Task: estimate the HSE06 result for a Si dangling bond (backed by three Si) near the interface of SiO2 on Si0.75Ge0.25(001) strained to Si (0.8 Å into the Si0.75Ge0.25 from interface 2, total charge +1, reaction: Si-H + H in a bond of the channel → bare Si + H2) (remark: one path at one site in one model; the H2 is bound to the site; this method missed its lab check).
Answer: saddle-point energy referenced to the lone neutral dangling bond, a free H2 molecule and a hole at the Si0.75Ge0.25 VBM 0.73 eV and product-state energy referenced to the neutral dangling bond alone, gaseous H2 and a hole at the valence band edge of Si0.75Ge0.25 0.35 eV

Task: estimate the HISS result for DB_Si (Ge2O back-bond configuration) near the Si0.75Ge0.25(001)/SiO2/HfO2 interface (Si0.75Ge0.25 at the in-plane lattice constant of Si) (0.4 Å into the Si0.75Ge0.25 from interface 4, the lower (001) face of Si0.75Ge0.25 against SiO2, total charge +1, reaction: Si-H + H on an anion → bare Si + H2) (remark: one path at one site in one model; the same calculation in HSE06 missed its lab check).
Answer: saddle-point energy referenced to the lone neutral dangling bond, a free H2 molecule and a hole at the Si0.75Ge0.25 VBM 0.46 eV and product-state energy referenced to the neutral dangling bond alone, gaseous H2 and a hole at the valence band edge of Si0.75Ge0.25 -0.23 eV